Simulation summary

TiSi (Pnma), Si excess of 0.2 at.% by RPBE + transition-state theory with r²SCAN vibrations (remark: the same calculation in r2SCAN missed its lab check on diffusion in compounds; leaves out a mechanism that could be faster; a lower path may exist) => E_a(Si, ∥ c, 300 °C) for net transport, non-tracer 2.85 eV, base-10 logarithm of the net-transport diffusion coefficient of silicon along [001], as distinct from its tracer value, in cm²/s at 100 °C -43.8, base-10 logarithm of the net-transport diffusion coefficient of silicon along [001], as distinct from its tracer value, in cm²/s at 300 °C -30.4, base-10 logarithm of the net-transport diffusion coefficient of silicon along [001], as distinct from its tracer value, in cm²/s at 400 °C -26.7
TiSi2 (Cmcm), stoichiometric compound by RPBE + transition-state theory with r²SCAN vibrations (remark: the same calculation in r2SCAN missed its lab check on diffusion in compounds; leaves out a mechanism that could be faster; a lower path may exist) => E_a(Si, ∥ c, 300 °C) for net transport, non-tracer 1.07 eV, base-10 logarithm of the net-transport diffusion coefficient of silicon along [001], as distinct from its tracer value, in cm²/s at 100 °C -16.9, base-10 logarithm of the net-transport diffusion coefficient of silicon along [001], as distinct from its tracer value, in cm²/s at 300 °C -11.9, base-10 logarithm of the net-transport diffusion coefficient of silicon along [001], as distinct from its tracer value, in cm²/s at 400 °C -10.5